First-principles data

* amorphous In-Ga-Zn oxide (In:Ga:Zn = 2:1:2), O atom (bonded to 2 In and 1 Zn; 2.96 Å from the defect) at an O vacancy (charge 0; the missing O was bonded to 2 In, 1 Ga and 1 Zn; nearest metals Zn at 1.5 Å, Ga at 1.6 Å, In at 2.7 Å, In at 2.7 Å and Zn at 3.2 Å): DFT-r2SCAN (remark: such values missed their lab check; a learned potential made the glass) C_Q(¹⁷O) 5.93 MHz, electric field gradient asymmetry parameter 0.48